amorphous Hf2Si2O5N2, reaction Si-N + HCl → Si-Cl + H-N of one molecule with one Si-N bond, at one 1.75 Å bond picked for a low transition state, with the attacked Si bonded to 2 O and 2 N, and the leaving N to 3 Si at angles of 110° and 120° to the bond by r²SCAN on r²SCAN+rVV10 geometries (remark: not checked against measurements; a learned potential made the glass; other bonds change too; the search is unsure in glasses with a metal) => energy of the molecule beside the bond before it reacts (relative to the free gas and the empty glass) 1.19 eV